Si, substitutional As complexed with substitutional As (As$_\text{Si}$–As$_\text{Si}$), lowest-energy configuration for each charge state; HSEsol (remark: the pair may not be bound); relaxation volume (charge +1, Fermi level at the valence band top): 5.5 Å³; relaxation volume (charge +1, Fermi level at the conduction band bottom): 2.7 Å³; slope of the formation energy with tensile biaxial strain in the (001) plane (charge +1, Fermi level at the valence band top): -42 meV/%; slope of the formation energy with tensile strain under uniaxial stress along [110] (charge +1, Fermi level at the valence band top, minimum over orientations): -51 meV/%; slope of the formation energy with tensile strain under uniaxial stress along [110] (charge +1, Fermi level at the valence band top, maximum over orientations): 11 meV/%
4H-SiC, interstitial F complexed with interstitial O (F$_\text{i}$–O$_\text{i}$), lowest-energy configuration for each charge state; HSE06 hybrid DFT (remark: not checked against measurements); relaxation volume (charge +1, Fermi level at the valence band top): 16.4 Å³; relaxation volume (charge +1, Fermi level at the conduction band bottom): 16.8 Å³; slope of the formation energy with tensile biaxial strain in the (001) plane (charge +1, Fermi level at the valence band top): -445 meV/%; slope of the formation energy with tensile strain under uniaxial stress along [100] (charge +1, Fermi level at the valence band top, minimum over orientations): -204 meV/%; slope of the formation energy with tensile strain under uniaxial stress along [100] (charge +1, Fermi level at the valence band top, maximum over orientations): -120 meV/%
Al$_2$La (space group Fd$\bar{3}$m, cubic), La-site Cl (Cl$_\text{La}$); r2SCAN meta-GGA; relaxation volume (192-site supercell): 5.1 Å³; distance from the defect atom to the nearest La atom: 3.05 Å; Bader charge of the Cl defect atom: -0.85 e
AlN, Al-site Ge complexed with an Al vacancy (Ge$_\text{Al}$–V$_\text{Al}$), lowest-energy configuration for each charge state; HSE06 hybrid DFT (remark: not checked against measurements); relaxation volume (charge 0): 3.9 Å³; slope of the formation energy with tensile biaxial strain in the (001) plane (charge 0): -92 meV/%; slope of the formation energy with tensile strain under uniaxial stress along [100] (charge 0, minimum over orientations): -53 meV/%; slope of the formation energy with tensile strain under uniaxial stress along [100] (charge 0, maximum over orientations): -16 meV/%